Simulation summary

As on Si's site with added H near the interface of SiO2 on Si0.75Ge0.25(001) strained to Si, 3.5 Å into the Si0.75Ge0.25 from interface 1 / HSE (remark: one site in one model) / net spin magnetic moment in charge state +1: 1 Bohr magnetons / highest Hirshfeld atomic spin density, on As, q = +1: 0.40 Bohr magnetons